Calculated properties

| Compound | Space group | System | Theory | Remark | Result |
|---|---|---|---|---|---|
| HfTiCu | P4/nmm | (100) surface, 7.6 Å film | r2SCAN+D3(BJ)-ATM | - | DOS near E<sub>F</sub> (about ±0.2 eV) 0.964 states/eV per atom |
| NbMoS<sub>2</sub>Se<sub>2</sub> | No. 8 | - | HSE06+D3(BJ) | - | DOS near E<sub>F</sub> (about ±0.2 eV) 0.341 states/eV per atom |
| La<sub>2</sub>Pd<sub>6</sub>Al | No. 166 | (0001) facet, 5.8 Å thick | HLE17 | - | DOS near E<sub>F</sub> (about ±0.2 eV) 1.690 states/eV per atom |
| Ru<sub>2</sub>Ir<sub>2</sub>CuAl<sub>3</sub> | No. 166 | (11-20) facet, 8.4 Å thick | DFT-HSE06 | - | DOS near E<sub>F</sub> (about ±0.2 eV) 0.492 states/eV per atom |
| La<sub>3</sub>GeS<sub>2</sub> | No. 71 | (100) facet, 8.5 Å thick | DFT-PBEsol | - | DOS near E<sub>F</sub> (about ±0.2 eV) 0.557 states/eV per atom |
| FePdNi4 | C2/m | (100) surface, 11.3 Å film | DFT-HSE06 | - | DOS near E<sub>F</sub> (about ±0.2 eV) 0.285 states/eV per atom; spin polarization ratio near the Fermi energy -18.93 %; largest on-site spin moment 3.471 Bohr magnetons |
| Sr<sub>2</sub>Pd<sub>2</sub>Zn<sub>3</sub> | No. 12 | (110) facet, 11.4 Å thick | HSEsol | - | DOS near E<sub>F</sub> (about ±0.2 eV) 0.396 states/eV per atom |
| Heusler ScPd<sub>2</sub>Pb | - | (110) facet, 4.7 Å thick | DFT-HSE06 | - | DOS near E<sub>F</sub> (about ±0.2 eV) 0.312 states/eV per atom |
| Nb<sub>6</sub>Mo<sub>5</sub>Al | No. 71 | (001) facet, 6.8 Å thick | DFT-HSE06 | - | DOS near E<sub>F</sub> (about ±0.2 eV) 0.795 states/eV per atom |
| YGeBi | No. 63 | (001) facet, 12.4 Å thick | vdW-DF3-opt2 | - | DOS near E<sub>F</sub> (about ±0.2 eV) 0.517 states/eV per atom |
| IrPdSi<sub>2</sub> | No. 26 | (010) facet, 6.1 Å thick | MVS | - | DOS near E<sub>F</sub> (about ±0.2 eV) 0.211 states/eV per atom |
| UPt | R-3m | - | mBEEF | - | DOS near E<sub>F</sub> (about ±0.2 eV) 2.165 states/eV per atom; average electron speed at the Fermi level 2.252 10⁵ m/s; spin polarization ratio near the Fermi energy 18.08 %; largest on-site spin moment 0.448 Bohr magnetons |
| Ba2NiP | R3m | (11-20) surface, 4.1 Å film | DFT-PBEsol | - | DOS near E<sub>F</sub> (about ±0.2 eV) 0.718 states/eV per atom |
| ErCuGe | No. 186 | - | DFT-HSE06 | - | DOS near E<sub>F</sub> (about ±0.2 eV) 0.124 states/eV per atom; spin polarization ratio near the Fermi energy 28.97 %; largest on-site spin moment 3.025 Bohr magnetons |
| Au<sub>6</sub>AgIn<sub>3</sub> | No. 11 | (001) facet, 10.1 Å thick | r2SCAN+SOC | - | DOS near E<sub>F</sub> (about ±0.2 eV) 0.309 states/eV per atom |
| Zn<sub>2</sub>ZrGe<sub>2</sub> | No. 63 | (001) facet, 3.8 Å thick | DFT-PBEsol | doubtful | DOS near E<sub>F</sub> (about ±0.2 eV) 0.503 states/eV per atom |
| TiRu3Al2 | P-3m1 | (11-20) surface, 8.5 Å film | MS0 | - | DOS near E<sub>F</sub> (about ±0.2 eV) 0.624 states/eV per atom |
| CoPd<sub>4</sub>Al<sub>5</sub> | No. 123 | - | DFT-PBEsol | - | DOS near E<sub>F</sub> (about ±0.2 eV) 0.362 states/eV per atom; spin polarization ratio near the Fermi energy 0.44 %; largest on-site spin moment 0.514 Bohr magnetons |
| Sr<sub>2</sub>CoPtO<sub>6</sub> | No. 87 | (100) facet, 5.2 Å thick | DFT-r2SCAN | - | DOS near E<sub>F</sub> (about ±0.2 eV) 0.367 states/eV per atom; spin polarization ratio near the Fermi energy 27.93 %; largest on-site spin moment 2.055 Bohr magnetons |
| NbPdSi | No. 62 | (110) facet, 4.9 Å thick | DFT-HSE06 | - | DOS near E<sub>F</sub> (about ±0.2 eV) 0.392 states/eV per atom |
| Pd6AlSn2 | P-62m | (10-10) surface, 6.1 Å film | DFT-PBEsol | - | DOS near E<sub>F</sub> (about ±0.2 eV) 0.369 states/eV per atom |
| SrPdP | P63/mmc | (11-20) surface, 4.1 Å film | DFT-PBEsol | doubtful | DOS near E<sub>F</sub> (about ±0.2 eV) 0.894 states/eV per atom |
| IrCo<sub>2</sub>Al<sub>4</sub> | No. 166 | - | HSE12s | - | DOS near E<sub>F</sub> (about ±0.2 eV) 0.512 states/eV per atom |
| LaTiIr<sub>2</sub>Ga | No. 119 | (100) facet, 4.1 Å thick | DFT-r2SCAN | - | DOS near E<sub>F</sub> (about ±0.2 eV) 0.916 states/eV per atom |
| La<sub>3</sub>AuGa<sub>3</sub>Ge<sub>2</sub> | No. 189 | (10-10) facet, 12.6 Å thick | DFT-PBEsol | - | DOS near E<sub>F</sub> (about ±0.2 eV) 0.464 states/eV per atom |
| La2FeCoCGe2 | Cm | (010) surface, 8.0 Å film | DFT-r2SCAN | - | DOS near E<sub>F</sub> (about ±0.2 eV) 0.764 states/eV per atom |
| ScZrRuIr | No. 216 | (110) facet, 6.8 Å thick | DFT-r2SCAN | doubtful | DOS near E<sub>F</sub> (about ±0.2 eV) 0.754 states/eV per atom |
| B2 SmRh | - | - | DFT-PBEsol | - | DOS near E<sub>F</sub> (about ±0.2 eV) 5.673 states/eV per atom; average electron speed at the Fermi level 0.879 10⁵ m/s; spin polarization ratio near the Fermi energy 89.97 %; largest on-site spin moment 5.431 Bohr magnetons |
| V<sub>4</sub>W<sub>3</sub> | No. 139 | (101) facet, 9.1 Å thick | v2-sregTM | - | DOS near E<sub>F</sub> (about ±0.2 eV) 1.043 states/eV per atom |
| VAu3 | P4/nmm | (101) surface, 9.1 Å film | r2SCAN+SOC | - | DOS near E<sub>F</sub> (about ±0.2 eV) 0.564 states/eV per atom |
| BaFe<sub>2</sub>Si<sub>2</sub> | No. 139 | (101) facet, 7.6 Å thick | DFT-PBEsol | - | DOS near E<sub>F</sub> (about ±0.2 eV) 0.858 states/eV per atom; spin polarization ratio near the Fermi energy -39.24 %; largest on-site spin moment 1.562 Bohr magnetons |
| LaAu<sub>2</sub> | - | thin film exposing the (110) face, approximately 8 Å thick | BLYP | - | DOS near E<sub>F</sub> (about ±0.2 eV) 0.790 states/eV per atom |